DFT results

PBE gives Mg3ZnO4 (space group P-42m) (under -1% of biaxial strain in the (001) plane) an a of 4.563 Å and a lattice parameter c of 4.673 Å. optB88-vdW predicts that neutral Si on the Sn site (Si_Sn) (next to 2 Ge and 2 Si) in Sn3Si3Ge10 (space group Imm2, orthorhombic) (32-atom cell, from the pure elements) (remark: doubtful: it includes the strain energy of another functional's geometry) has a defect formation enthalpy ΔH_f of 0.0 eV. MACE-MPA-0 (machine-learned potential) predicts that HfCdAs2O8 (space group I-4m2, tetragonal) (remark: without LO-TO splitting) has a highest Γ-point phonon frequency of 847 cm⁻¹. SevenNet-0 (machine-learned potential) gives CaMgRh4O8 (space group F-43m) a mean atomic volume of 12 Å3/atom. PBE gives the (100) surface of ZrO2 (space group P42/nmc) (5.4 Å film) an ionization potential (IP) of 5.0 eV. PBEsol predicts that a neutral N vacancy (V_N) (site 1 of 2) in phenacite-type germanium nitride (28-atom cell) has a calculated width of the largest electronic gap close to E_F of 1.414 eV and a calculated occupied-unoccupied gap of 0.000 eV. LDA predicts that a (1 0 0)-oriented surface of orthorhombic platinum monogermanide (8.6 Å film) has an average distance from each atom to its closest neighbor of 2.454 Å, a vertical distance between the film's topmost and bottommost nuclei of 7.614 Å and a minimum interatomic distance of 2.420 Å. vdW-DF predicts that WTa2CN2 (space group Amm2, orthorhombic) has a density of states within about 0.2 eV of the Fermi energy of 0.081 states/eV per atom. SevenNet-l3i5 (machine-learned potential) predicts that substitutional Al on the Ge site (Al_Ge) in Ge3SiO8 (space group R-3, rhombohedral) (1 in 6) has an energy of substitution of -2.4 eV. PBE+D3(BJ) gives an isolated sheet of BiSbSe3 (space group R3m, rhombohedral) (2 layers) an energy of cleavage of 0.4 J/m². r2SCAN predicts that ZnMg2Si2GeP6 (space group Cm, monoclinic) has a density of states within about 0.4 eV of the Fermi energy of 0.192 states/eV per atom. HSE06@PBE gives a (10-10)-oriented surface of 2H-silicon carbide (21.4 Å film, hydrogen-capped) an ionization potential (IP) of 5.5 eV.